Simulation summary

## amorphous InGaZnO4 of low density (5.24 g/cm³), In atom (bonded to 5 O at 2.08 to 2.22 Å), defect-free, quenched sample 8
LAK on r2SCAN geometries results
remark: such values missed their lab check, which had only other elements; a learned potential made the glass
quadrupole coupling C_Q of ¹¹⁵In: 154 MHz